Computed values

Task: estimate the MACE-MPA-0 (machine-learned potential) result for Ga7N3As3Bi (#160).
Answer: lowest optical phonon at the zone centre (negative if imaginary) 17.87 cm⁻¹

Task: estimate the GGA-PBEsol result for AlBP2 (#156).
Answer: lowest optical phonon at the zone centre (negative if imaginary) 59.98 cm⁻¹